Computed values

With r2SCAN+rVV10, we obtain for the band of the symmetric Si-C stretch of CH3 bonded to Si (one mode per cell) at the reacting site after the step SiMe3(NMe2) → SiMe3* + NMe2* on clean GaN(101̄0) slab (supercell cross-section 1.0 nm²) (remark: the product may have lower forms) a harmonic vibrational wavenumber ν̃ of 619 cm^-1 and a harmonic band position after H → D exchange of 550 cm^-1.